Computed values

- interstitial hydrogen in amorphous indium gallium zinc oxide (In:Ga:Zn = 3:1:2), 168-atom sample no. 4: r2SCAN + transition-state theory (remark: a learned potential made the glass; not checked against measurements) D_H/D_D at 100 °C 1.8, D_H/D_D at 200 °C 1.9, D_H/D_D at 300 °C 1.8, D_H/D_D at 400 °C 1.7
- H_i defect in amorphous In-Ga oxide, cation ratio In:Ga = 2:1, 180-atom sample no. 6: r2SCAN + transition-state theory (remark: a learned potential made the glass; not checked against measurements) D_H/D_D at 100 °C 3.5, D_H/D_D at 200 °C 2.5, D_H/D_D at 300 °C 2.1, D_H/D_D at 400 °C 1.8
- interstitial hydrogen in amorphous indium gallium zinc oxide (In:Ga:Zn = 1:3:6), 154-atom sample no. 7: r2SCAN + transition-state theory (remark: a learned potential made the glass; not checked against measurements) D_H/D_D at 100 °C 1.4, D_H/D_D at 200 °C 1.5, D_H/D_D at 300 °C 1.5, D_H/D_D at 400 °C 1.5
- interstitial H in amorphous InGaZnO4 of low density (4.75 g/cm³), 168-atom sample no. 7: r2SCAN + transition-state theory (remark: a learned potential made the glass; not checked against measurements) D_H/D_D at 100 °C 3.4, D_H/D_D at 200 °C 2.6, D_H/D_D at 300 °C 2.3, D_H/D_D at 400 °C 2.1
- interstitial hydrogen in amorphous indium gallium zinc oxide (In:Ga:Zn = 3:2:1), 174-atom sample no. 7: r2SCAN + transition-state theory (remark: a learned potential made the glass; not checked against measurements) D_H/D_D at 100 °C 1.4, D_H/D_D at 200 °C 1.4, D_H/D_D at 300 °C 1.4, D_H/D_D at 400 °C 1.4
- H_i defect in amorphous In-Ga oxide, cation ratio In:Ga = 1:2, 180-atom sample no. 3: r2SCAN + transition-state theory (remark: a learned potential made the glass; not checked against measurements) D_H/D_D at 100 °C 1.3, D_H/D_D at 200 °C 1.3, D_H/D_D at 300 °C 1.4, D_H/D_D at 400 °C 1.4
- interstitial hydrogen in amorphous indium gallium zinc oxide (In:Ga:Zn = 2:3:1), 174-atom sample no. 4: r2SCAN + transition-state theory (remark: a learned potential made the glass; not checked against measurements) D_H/D_D at 100 °C 1.3, D_H/D_D at 200 °C 1.4, D_H/D_D at 300 °C 1.4, D_H/D_D at 400 °C 1.4
- interstitial hydrogen in amorphous indium gallium zinc oxide (In:Ga:Zn = 1:4:1), 174-atom sample no. 8: r2SCAN + transition-state theory (remark: a learned potential made the glass; not checked against measurements) D_H/D_D at 100 °C 2.7, D_H/D_D at 200 °C 2.2, D_H/D_D at 300 °C 1.9, D_H/D_D at 400 °C 1.8
- interstitial hydrogen in amorphous indium gallium zinc oxide (In:Ga:Zn = 2:1:2), 161-atom sample no. 4: r2SCAN + transition-state theory (remark: a learned potential made the glass; not checked against measurements) D_H/D_D at 100 °C 1.6, D_H/D_D at 200 °C 1.4, D_H/D_D at 300 °C 1.3, D_H/D_D at 400 °C 1.3
- H_i in a-Ga2O3, 180-atom sample no. 3: r2SCAN + transition-state theory (remark: a learned potential made the glass; not checked against measurements) D_H/D_D at 100 °C 2.6, D_H/D_D at 200 °C 1.9, D_H/D_D at 300 °C 1.6, D_H/D_D at 400 °C 1.5
- interstitial H in amorphous In-Ga-Zn oxide (In:Ga:Zn = 1:3:2), 168-atom sample no. 7: r2SCAN + transition-state theory (remark: a learned potential made the glass; not checked against measurements) D_H/D_D at 100 °C 1.1, D_H/D_D at 200 °C 1.3, D_H/D_D at 300 °C 1.3, D_H/D_D at 400 °C 1.4
- H_i defect in amorphous Ga-Zn oxide, cation ratio Ga:Zn = 1:2, 156-atom sample no. 3: r2SCAN + transition-state theory (remark: a learned potential made the glass; not checked against measurements) D_H/D_D at 100 °C 2.4, D_H/D_D at 200 °C 2.0, D_H/D_D at 300 °C 1.8, D_H/D_D at 400 °C 1.6
- interstitial hydrogen in amorphous indium gallium zinc oxide (In:Ga:Zn = 4:1:1), 174-atom sample no. 3: r2SCAN + transition-state theory (remark: a learned potential made the glass; not checked against measurements) D_H/D_D at 100 °C 1.1, D_H/D_D at 200 °C 1.1, D_H/D_D at 300 °C 1.2, D_H/D_D at 400 °C 1.3
- H_i defect in amorphous In-Zn oxide, cation ratio In:Zn = 5:1, 174-atom sample no. 5: r2SCAN + transition-state theory (remark: a learned potential made the glass; not checked against measurements) D_H/D_D at 100 °C 2.9, D_H/D_D at 200 °C 2.2, D_H/D_D at 300 °C 1.9, D_H/D_D at 400 °C 1.7
- interstitial hydrogen in amorphous indium gallium zinc oxide (In:Ga:Zn = 1:1:2), 162-atom sample no. 1: r2SCAN + transition-state theory (remark: a learned potential made the glass; not checked against measurements) D_H/D_D at 100 °C 2.0, D_H/D_D at 200 °C 1.8, D_H/D_D at 300 °C 1.6, D_H/D_D at 400 °C 1.5
- H_i defect in amorphous Ga-Zn oxide, cation ratio Ga:Zn = 5:1, 174-atom sample no. 2: r2SCAN + transition-state theory (remark: a learned potential made the glass; not checked against measurements) D_H/D_D at 100 °C 1.2, D_H/D_D at 200 °C 1.2, D_H/D_D at 300 °C 1.2, D_H/D_D at 400 °C 1.2